At the detailed balance with unit sticking on optB88-vdW//rev-vdW-DF2 level, the SiCl<sub>4</sub> adsorbate on Mo(321) (remark: the same calculation in rev-vdW-DF2 missed its lab check on binding energies; some starts fell apart, so it may be short-lived) shows a log10 of the desorption rate constant in s⁻¹ (200 °C) of 7.1, a log10 of the desorption rate constant in s⁻¹ (300 °C) of 8.4 and a log10 of the desorption rate constant in s⁻¹ (400 °C) of 9.4.